(0001)-oriented α-Al$_2$O$_3$ with its surface hydroxylated to 15.3 bridging OH per nm², C atom (in a molecule with no bond to the surface; bonded to 3 H and C; one of 8 alike) of intact adsorbed Hf(NEt2)4, adsorbed at a surface density of 0.73 × 10¹⁴ per cm² by PBEsol ΔSCF on r²SCAN+rVV10 geometries (remark: its lab check passed, but had no case like this) => C 1s core-level binding energy (CLBE, from the surface's pre-adsorption vacuum level, aligned to one measured peak) 289.18 eV
Mg-doped GaAlAs$_2$ (P-4m2, 6.25% of Ga sites substituted, 6.8×10²⁰ cm⁻³), neutral dopants arranged periodically in an ordered alloy, fixed undoped r2SCAN cell, without spin-orbit interaction by r2SCAN (remark: the same calculation in HSE06 missed its lab check) => calculated E$_g$(charged) − E$_g$(neutral) for the undoped host with as many holes in jellium 0.013 eV, optical gap widening in a charged cell of the undoped host with as many holes and a uniform negative background 0.275 eV, m*$_{opt}$ (undoped host + jellium, same hole concentration) 0.486 m₀, unscreened plasma frequency ħω_p (undoped host, same hole density, compensating jellium) 1.39 eV
wurtzite GaN with Li on 8.33% of the cation sites and Ta on 8.33% of the cation sites, stress-free, one quasi-random Ga40Li4Ta4N48 cell, uniform polarization reversal through the layered hexagonal structure by LDA (remark: not checked against measurements) => energy barrier to polarisation reversal, ΔE$_b$ 261.1 meV per formula unit, end-point energy difference of the switching path (final minus initial) at fixed dopant arrangement -6.8 meV per formula unit, half the switched polarization along c 124.6 μC/cm²
extra H atom at an interstitial site near the amorphous La$_2$O$_3$/amorphous SiO$_2$ interface, host a-SiO$_2$, depth from interface 1: 4.2 Å, bonded neighbors: 1 O at q = +1, 1 Si at q = -1, Fermi level: VBM of a-La$_2$O$_3$, reservoir: H$_2$ molecules by r2SCAN (remark: one site in one model; its depth differs with its charge; not checked against measurements) => ΔH$_f$ (q = -1) 3.51 eV
the aqueous cleavage of the Si-N bond of Si(NH2)2(OH)-NHSiH3 (a cluster model of silicon nitride) by H3PO4, no further explicit waters, etchant at 1 mol/L, associative path by r²SCAN-D4/SMD//B3LYP-D4 (remark: this method missed its lab check; the vibrations don't confirm a saddle) => ΔG‡(TS2, H transfer) measured from the separated reactants at 25 °C -41.4 kJ/mol
the reaction SiH3Cl* → SiH2Cl* + H* on Si-terminated C54-TiSi2(111) precovered with 3.7 N(CH3)2 per nm², 1.36 nm² cell by rev-vdW-DF2 (remark: this method missed its lab check on clean surfaces' barriers; the layer rearranges into a higher form than its reference, and a lower one may exist; no saddle, as the path falls straight to the products) => maximum energy along the proposed path relative to the separately adsorbed products 0.27 eV
HCOOH* dissociation to HCOO* and H* on the Ir(111) surface at a Cp precoverage of 1.9 nm⁻², periodic surface cell of 1.61 square nanometres by harmonic transition-state theory on RPBE//rev-vdW-DF2 (remark: the layer has a lower arrangement that the search missed) => log10 of the reverse rate constant in s⁻¹ at 300 °C, per site at unit coverages 8.5
one He atom on a free-standing trigonal prismatic (1H) WSe$_2$ monolayer with one top-plane Se atom removed by transition-state theory on rev-vdW-DF2 on r²SCAN+rVV10 geometries (remark: not checked against measurements; rough, by a factor of ten or more; no tunnelling) => log10 of the permeation rate per pore in s⁻¹ from the gas at 1 bar and 25 °C -78.3, log10 of the permeation rate per pore in s⁻¹ from the gas at 1 bar and 400 °C -31.0
amorphous indium gallium zinc oxide with an atomic ratio of In:Ga:Zn = 3:2:1, Ga atom (bonded to 5 O; 3.68 Å from the defect) at an O vacancy (charge 0; the missing O was bonded to 2 In and 1 Ga; nearest metals In at 1.5 Å, In at 1.8 Å, Ga at 2.2 Å, In at 3.6 Å and Ga at 3.7 Å) by LAK on r²SCAN geometries (remark: such values missed their lab check; a learned potential made the glass; the structure isn't a minimum in HSE06) => gallium-71 quadrupolar coupling C_Q 17.8 MHz
pristine Ru(0001), C atom (in C14H18Ru; bonded to 2 H and 2 C; one of 2 alike) of reacted Ru(EtCp)2 (rearranged), adsorbed at a surface density of 0.99 × 10¹⁴ per cm² by RPBE ΔSCF on r²SCAN+rVV10 geometries (remark: its lab check passed, but had no case like this; other products may be lower; the hole is probably overscreened in this small cell; a charge-transfer final state, so the main line may lie higher) => C 1s BE (vs. E$_F$, one-point calibration to experiment) 285.64 eV
cubic RuTi (space group Pm$\bar{3}$m), vacancy-mediated Si diffusion, substitutional on the Ti site, paired with V_Ti by r2SCAN => q$_{Bader}$(Si) at the transition state 0.17 e, transition-state silicon magnetic moment 0 μB, transition-state relaxation volume -5.4 Å³, d$_{min}$(Si-Ru) at the TS 2.60 angstrom, d$_{min}$(Si-Ti) at the TS 2.98 angstrom
amorphous InGaZnO4 (cooled at 3 K/ps), Ga atom (neighbours O at 1.82, 1.84, 1.88 and 1.89 Å; nearest metal Zn at 3.11 Å; 2.24 Å from the defect) at interstitial H (charge +1; as a hydroxyl; nearest metals Ga at 2.2 Å, Zn at 2.4 Å, Zn at 2.4 Å, Zn at 2.5 Å and In at 2.7 Å) by r²SCAN ΔSCF (remark: not checked against measurements; a learned potential made the glass; without the cell's charged background, about 0.2 eV higher per unit of positive charge) => ΔE$_B$(Ga 2p) with respect to the pristine-film Ga average 0.26 eV
bare GaN(10-10), recoil ejection of N from the surface, kick along the outward normal to the N atom, which has 4 N-Ga bonds to the surface and lies 0.91 Å below the highest atom, 0.99 nm² cell at 0 K by r²SCAN molecular dynamics (remark: not checked against measurements; from the kinematics of one elastic head-on hit from behind, so not a sputtering threshold) => He ion energy required to give the threshold recoil in a head-on elastic collision 12.9 eV, Ne ion energy required to give the threshold recoil in a head-on elastic collision 9.22 eV, Ar ion energy required to give the threshold recoil in a head-on elastic collision 11.6 eV, Kr ion energy required to give the threshold recoil in a head-on elastic collision 18.2 eV, Xe ion energy required to give the threshold recoil in a head-on elastic collision 25.6 eV, incident e⁻ energy at the onset of ejection by direct momentum transfer 54.1 keV
homogeneous gas-phase protolytic reaction between BCl$_3$ and CH$_3$SH producing BCl$_2$SCH$_3$ and HCl by ωB97X-D3(BJ) => length of the newly formed B–S bond in the first product 1.77 angstrom, B-S Mayer BO (bond formed, product 1) 1.42, Hirshfeld charge of B in the first product 0.10 e, r_H–Cl (new bond in product 2) 1.28 angstrom, MBO(H–Cl) for the new bond in the second product 0.99
tetragonal Nb$_4$N$_3$ (space group I4/mmm), H in an interstitial position ($\mathrm{H_{i}}$), energetically preferred site, H with 6 neighboring Nb, referenced to H$_2$ gas by r2SCAN (remark: not checked against measurements) => energy of solution ΔE$_{sol}$ (ZPE not included) -0.46 eV, zero-point-corrected energy of solution ΔE$_{sol}$ -0.45 eV
CoH(PF$_3$)$_4$ on CoSi$_2$(111) with Si termination and an Co precoverage of 6.1 per nm², periodic surface cell of 1.49 square nanometres by RPBE//rev-vdW-DF2 (remark: the same calculation in rev-vdW-DF2 missed its lab check on clean surfaces; an adsorbed state may be short-lived) => adsorption energy (negative values indicate binding) 0.35 eV